{"compound": "N1 Ti1 Zr1", "space_group": "Pmn2₁, #31", "method": "DFT (LDA)", "remark": "doubtful: it includes the strain energy of another functional's geometry", "formation energy [eV per atom]": -1.7}
{"compound": "ZrB₂ (zirconium diboride)", "system": "(10-11)-oriented slab, t ≈ 13 Å, outermost Zr atoms replaced with Ta", "method": "hybrid DFT (HSE06)", "density of states within about 0.2 eV of the Fermi level [states/eV per atom]": 0.120}
{"compound": "SeS (selenium monosulfide)", "space_group": "P2₁2₁2₁, #19", "system": "Se-site Sb (site 2 of 2), substituted fraction x = 1/16", "method": "r2SCAN+D4", "net spin moment of the cell [μB]": 1, "largest spin moment on one atom [μB]": 0.272}
{"compound": "ordered YTe₀.₅Se₀.₅", "space_group": "P6₃/mmc, #194", "system": "(11-20) surface plane, slab thickness = 4.1 Å", "method": "DFT (r2SCAN)", "computed band gap [eV]": 0.0}
{"compound": "Pt1 Rh1 Si1", "space_group": "F-43m, #216", "system": "Pt-site Zn, substituted fraction x = 1/8", "method": "optB88-vdW", "remark": "doubtful: it includes the strain energy of another functional's geometry", "substitution energy [eV]": 0.9}
{"compound": "Hf1 S4 Se2 Sn3 Te2", "space_group": "Cm, #8", "method": "r2SCAN+D3(BJ)", "volume [Å³ per atom]": 26}
{"compound": "ordered Sr₀.₇₅Ca₀.₂₅Zn", "space_group": "P4/mmm, #123", "system": "Ca-site W, substituted fraction x = 1/4", "method": "r2SCAN+SOC", "density of states within about 0.4 eV of the Fermi level [states/eV per atom]": 0.679}
{"compound": "CsMnBr₃ (cesium manganese tribromide)", "space_group": "P6₃/mmc, #194", "system": "(10-10) surface plane, slab thickness = 19.6 Å", "method": "r2SCAN+rVV10", "remark": "not the ground state; doubtful: it includes the strain energy of another functional's geometry", "surface energy [J/m²]": 0.2}